Calculated properties

Ga₇Al₈BAs₈P₈ [P1] by r2SCANh => magnetization M 0.00 μB/atom
CaMnGe₂O₆ [C2/c] by r2SCAN+U => magnetization M 0.00 μB/atom
Ca₅Ti₂N₆ [C2/c] by r2SCAN => magnetization M 0.00 μB/atom
In₆ReO₁₂ [R3̄] by HSE06 => magnetization M 0.00 μB/atom
hexagonal SrNiO3 [P63/mmc] by HSE06 => magnetization M 0.00 μB/atom
Ti3N2 [R-3c] by r2SCAN+rVV10 => magnetization M 0.00 μB/atom
LuCuSi [P6₃/mmc] by r2SCAN => magnetization M 0.00 μB/atom
ZrTiNi2 [Amm2] by r2SCAN => magnetization M 0.00 μB/atom
ZrIr₇ [Fm3̄m] by r2SCAN => magnetization M 0.00 μB/atom
Os3Te8 [R-3] by r2SCAN+rVV10 => magnetization M 0.00 μB/atom
Y2Be2FeSi2O10 [P21/c] by r2SCAN (remark: the magnetic order is undecided) => magnetization M 0.24 μB/atom
Na₂Mg₂O₃ [P2₁/c] by r2SCAN => magnetization M 0.00 μB/atom